Hf2ZrO6 (P-31m, #162) / r2SCAN+D4 / net moment: 0.00 μB/atom
Cs5Sr2F9 (C2/m, #12) / r²SCAN / net moment: 0.00 μB/atom
NSe2Cl3 (P21/c, #14) / r2SCAN+D4 / net moment: 0.00 μB/atom
Y2CBr (I41/amd, #141) / r²SCAN / net moment: 0.00 μB/atom
Sr2ZrNbO6 (P21/c, #14) / r²SCAN / net moment: 0.00 μB/atom
Mn2TiMoO6 (R3) / r2SCAN+U (remark: the magnetic order is undecided) / net moment: 0.00 μB/atom
Ag2FeO4 (Fd-3m, #227) / r2SCAN+rVV10 / net moment: 0.00 μB/atom
ZrTaOs2 (Pm-3m, #221) / r²SCAN / net moment: 0.00 μB/atom
Mn2FeTaO6 (P1) / r²SCAN / net moment: 0.50 μB/atom
YSn2 (Cmcm, #63) / r²SCAN / net moment: 0.00 μB/atom
MgInAlTe4 (I-4, #82) / HSEsol / net moment: 0.00 μB/atom
Na2GeSe3 (P21/c, #14) / r2SCAN+rVV10 / net moment: 0.00 μB/atom
LuTiTaO6 (Pna21) / r²SCAN / net moment: 0.00 μB/atom
LiAgF4 (C2/m, #12) / HSE06 / net moment: 0.00 μB/atom
K2MgSbI (P4/nmm, #129) / optB86b-vdW / net moment: 0.00 μB/atom
CaNiN (P42/mmc) / GGA-PBE / net moment: 0.00 μB/atom
MoSCl (F-43m, #216) / r²SCAN / net moment: 0.00 μB/atom
FeCo2Ge2 (P-6m2, #187) / r²SCAN / net moment: 1.06 μB/atom
NbRh3 (Pm-3m) / r²SCAN / net moment: 0.00 μB/atom
Ca3Al2Ge2 (Immm) / r²SCAN / net moment: 0.00 μB/atom
K3CrMn2P3 (Cmme, #67) / r²SCAN / net moment: 0.00 μB/atom
FeRuF8 (C2/m, #12) / r²SCAN / net moment: 0.00 μB/atom
KLiS2O7 (C2) / r²SCAN / net moment: 0.00 μB/atom
Cs3Co2O5 (P21/m, #11) / r2SCAN+U (remark: the magnetic order is undecided) / net moment: 0.10 μB/atom
PtPb2 (Pa-3, #205) / r²SCAN / net moment: 0.00 μB/atom
TlLaF6 (C2/m, #12) / r²SCAN / net moment: 0.00 μB/atom
orthorhombic trinickel bis(arsenate) / r2SCAN+U (remark: the magnetic order is undecided) / net moment: 0.00 μB/atom
EuAuGe (Imm2, #44) / GGA-PBE / net moment: 2.35 μB/atom
CsHgCl2F (I4/mcm, #140) / r2SCAN+rVV10 / net moment: 0.00 μB/atom
Cs2SnGeCl6 (Fm-3m, #225) / r2SCAN+rVV10 / net moment: 0.00 μB/atom
MoBr3 (P-62m) / r2SCAN+rVV10 / net moment: 0.00 μB/atom
NaWPN4 (I-4, #82) / GGA-PBE / net moment: 0.00 μB/atom